First-principles data

crystal, space group, system, method, remark, result, observed
ordered W₀.₅Mo₀.₅N, P3m1, +2.4% (0001) biaxial strain, DFT-LDA, -, DOS within ~0.4 eV of EF 0.744 states/eV per atom, -
W3MoSe8, Pmm2, -1.5% biaxial strain in the (010) plane, PBE0@PBE, -, computed lowest direct bandgap 2.121 eV, -
intermetallic TiCoIrAl, Pmmm, +2% (010) biaxial strain, r2SCAN meta-GGA, -, computed bandgap energy 0.00 eV, -
CoI₂ (cobalt iodide), P4/mmm, -, DFT-LDA, not the ground state; doubtful: it includes the strain energy of another functional's geometry, E_form 0.20 eV/atom, CoI2 (P-3m1): formation enthalpy -88.7 kJ/mol (298 K)
GeVCSn, P3m1, -, PET-OMat-S (machine-learned potential), without LO-TO splitting, maximum zone-center phonon frequency (no LO-TO splitting) 586 cm⁻¹, -
ZrSe3, -, "sheet, +0.8% biaxial strain in its plane", DFT-LDA, -, IP 5.43 eV, -
ordered ZnS₀.₅Se₀.₅, P3m1, -, r2SCAN meta-GGA, -, volume per atom 21.1 Å³ per atom, -
NiPSe₃, R3, +0.75% (0001) biaxial strain, r²SCAN+rVV10, -, out-of-plane strain ε⊥ for the (0001) orientation -0.450 %, -
intermetallic SrSn₃, Pm3̄m, at the lattice parameters of SrPb₃, DFT (PBE), -, computed bandgap energy 0.00 eV, -
Fe, Fm3̄m, -, DFT (PBEsol), doubtful, net magnetization 0.42 μB per atom, Fe (Im-3m): saturation moment per atom 2.218 μB (0 K)
ordered Ge₀.₅Si₀.₅O₂, Cmmm, +0.8% [100] uniaxial strain, GLLB-SC, -, computed lowest direct bandgap 5.330 eV, -
MgMnPCl, R3m, -, DFT-LDA, not the ground state; doubtful, volume per atom 17.5 Å³ per atom, -
intermetallic CeMg, Pm3̄m, +2.4% [001] uniaxial strain, PW91, -, ⟨vF⟩ 0.805 10⁵ m/s; energy difference ΔE with respect to the unstrained lattice 1.070 meV per atom; tension-positive uniaxial stress 0.465 GPa, -
SiGe, P3m1, "+1.6% biaxial strain in the (0001) plane, other dimensions held", DFT (PBE), -, minimum optical phonon frequency ω_min at the Γ point (imaginary modes negative) 55.78 cm⁻¹, -
ordered CdS₀.₅Se₀.₅, P4̄m2, -1.5% (001) biaxial strain, DFT (PBEsol), without LO-TO splitting, maximum zone-center phonon frequency (no LO-TO splitting) 257 cm⁻¹, -
ordered W₀.₅Mo₀.₅Te₂, P6̄m2, -0.5% (0001) biaxial strain, rev-vdW-DF2, -, volume per atom 25.2 Å³ per atom, -
Sr₃ReH₇ (strontium rhenium hydride), P6₃/mmc, -, DFT (PBEsol), -, electron effective mass m* 0.95 m_0, -
LaTaN₂O, Fmmm, "+2% uniaxial deformation along [010], cell otherwise fixed", r2SCAN meta-GGA, doubtful, hole effective mass (harmonic mean over directions) 2.025 m_0, -
ordered Sn₀.₅Ge₀.₅, P3m1, -, r2SCAN meta-GGA, -, volume per atom 28.9 Å³ per atom, -
ordered PbS₀.₅Se₀.₅, Fd3̄m, -, DFT (PBEsol), -, energy per atom referenced to the P4/mmm atomic arrangement -9.589 meV per atom, -
YSc₄N₅ (yttrium scandium nitride), Immm, -1.6% (001) biaxial strain, r2SCAN meta-GGA, -, volume per atom 11.8 Å³ per atom, -
Zr₂NbGe₆ (zirconium niobium germanide), C222, -, PET-OMat-S (machine-learned potential), -, Voigt–Reuss–Hill shear modulus 79.08 GPa; Young's modulus E in the Hill approximation 194.1 GPa; Poisson's ratio (Voigt–Reuss–Hill average) 0.227; vL (polycrystal) 5.501 km/s; transverse wave speed cT in a polycrystalline solid 3.268 km/s; Debye temperature (elastic) 413.2 K, -
SrP₂ (strontium phosphide), I4/mmm, -, r2SCAN meta-GGA, without LO-TO splitting, maximum zone-center phonon frequency (no LO-TO splitting) 613 cm⁻¹, -
Cu3Au-type Ni₃In, -, -, DFT (PBE), -, minimum optical phonon frequency ω_min at the Γ point (imaginary modes negative) 125.0 cm⁻¹, -